Within PBEsol + Kubo-Greenwood, randomly placed Zn atoms on Al sites in CuAl2 in I4/mcm (24.8 per 100 lattice sites, or 37% of the Al sites, atoms at rest, averaged over directions) is found to have a residual resistivity ρ0 of 9.5 μΩ·cm and a ρ_res/c (c = defect concentration) of 0.38 μΩ cm per % of sites.